DFT results

In3AlO6 (R-3), holes
functional: r2SCAN + spin-orbit coupling
thermopower at 600 K for a doping level of 1e+18 cm⁻³: 813 μV/K
thermopower at 600 K for a doping level of 1e+19 cm⁻³: 615 μV/K
thermopower at 600 K for a doping level of 1e+20 cm⁻³: 416 μV/K
thermopower at 600 K for a doping level of 1e+21 cm⁻³: 217 μV/K

KNaGeO3 (Pna21, orthorhombic), free carriers (electrons)
functional: HSE06 + spin-orbit coupling
thermopower at 600 K for a doping level of 1e+18 cm⁻³: -476 μV/K
thermopower at 600 K for a doping level of 1e+19 cm⁻³: -281 μV/K
thermopower at 600 K for a doping level of 1e+20 cm⁻³: -112 μV/K

SrCl2·2H2O (C2/c), holes
functional: HSE06 + spin-orbit coupling
thermopower at 600 K for a doping level of 1e+18 cm⁻³: 730 μV/K
thermopower at 600 K for a doping level of 1e+19 cm⁻³: 532 μV/K
thermopower at 600 K for a doping level of 1e+20 cm⁻³: 335 μV/K
thermopower at 600 K for a doping level of 1e+21 cm⁻³: 146 μV/K

Hf3Pt4Bi2Sb2 (I-42m, tetragonal), free carriers (electrons)
functional: r2SCAN + spin-orbit coupling
remark: The undoped crystal's own electrons and holes change the coefficient by 10 μV/K or more up to 10¹⁸ per cm³ at 600 K and up to 10¹⁹ at 900 K, and the second set's often at heavier doping and lower temperature too. Those values hang on the gap, and on giving electrons and holes the same relaxation time. HSE06 gives these bands a gap of 0.71 eV
thermopower at 600 K for a doping level of 1e+18 cm⁻³: -422 μV/K
thermopower at 600 K for a doping level of 1e+19 cm⁻³: -268 μV/K
thermopower at 600 K for a doping level of 1e+20 cm⁻³: -109 μV/K
thermopower at 600 K for a doping level of 1e+21 cm⁻³: -69 μV/K

β-lead monoxide (Pbcm, orthorhombic), p-type carriers
functional: HSE06 + spin-orbit coupling
thermopower at 600 K for a doping level of 1e+18 cm⁻³: 806 μV/K
thermopower at 600 K for a doping level of 1e+19 cm⁻³: 608 μV/K
thermopower at 600 K for a doping level of 1e+20 cm⁻³: 410 μV/K
thermopower at 600 K for a doping level of 1e+21 cm⁻³: 213 μV/K

GeP2Se6 (R3, rhombohedral), free carriers (electrons)
functional: HSE06 + spin-orbit coupling
thermopower at 600 K for a doping level of 1e+18 cm⁻³: -414 μV/K
thermopower at 600 K for a doping level of 1e+19 cm⁻³: -228 μV/K
thermopower at 600 K for a doping level of 1e+20 cm⁻³: -121 μV/K
thermopower at 600 K for a doping level of 1e+21 cm⁻³: -86 μV/K

Sr3SnTe4 (P4/mmm, tetragonal), p-type carriers
functional: HSE06 + spin-orbit coupling
thermopower at 600 K for a doping level of 1e+18 cm⁻³: 483 μV/K
thermopower at 600 K for a doping level of 1e+19 cm⁻³: 286 μV/K
thermopower at 600 K for a doping level of 1e+20 cm⁻³: 110 μV/K
thermopower at 600 K for a doping level of 1e+21 cm⁻³: 71 μV/K

HoRh3C (Pm-3m, cubic), p-type carriers
functional: r2SCAN + spin-orbit coupling
remark: The undoped crystal's own electrons and holes change the coefficient by 10 μV/K or more up to 10²⁰ per cm³ at 300 K, up to 10²¹ at 600 K and up to 10²¹ at 900 K, and the second set's often at heavier doping and lower temperature too. Those values, of which some even have their sign reversed, hang on the overlap, and on giving electrons and holes the same relaxation time. r2SCAN can close a real gap. In the DFT code and without spin-orbit coupling, HSE06 gives these bands no gap
thermopower at 600 K for a doping level of 1e+18 cm⁻³: -12 μV/K
thermopower at 600 K for a doping level of 1e+19 cm⁻³: -12 μV/K
thermopower at 600 K for a doping level of 1e+20 cm⁻³: -9 μV/K
thermopower at 600 K for a doping level of 1e+21 cm⁻³: 32 μV/K